optB86b-vdW gives SrPbSIF [P4/nmm] a volume of 28 Å³ per atom.